Simulation summary

r2SCAN run on RuO2 (space group P42/mnm), +3.38% shear strain between [100] and [001] finished: average nearest-neighbor distance = 1.935 Å, minimum first-shell distance around O = 1.935 Å, maximum first-shell bond length around oxygen = 1.993 Å
r2SCAN run on Rb2AgAuTe2 (space group #187), on the lattice of K2AgAuTe2 finished: average nearest-neighbor distance = 3.048 Å, mean bond length between the Rb site and its 12 nearest neighbours = 3.661 Å
r2SCAN run on hexagonal InGaO3, -2.25% uniaxial strain along [11-20], other dimensions held finished: average nearest-neighbor distance = 1.971 Å, minimum first-shell distance around In = 2.166 Å, maximum first-shell bond length around indium = 2.183 Å
r2SCAN run on Sc2SiTe (space group R-3m), +2% biaxial strain in the (10-10) plane, other dimensions held finished: average nearest-neighbor distance = 2.808 Å, minimum first-shell distance around Te = 3.018 Å, maximum first-shell bond length around tellurium = 3.050 Å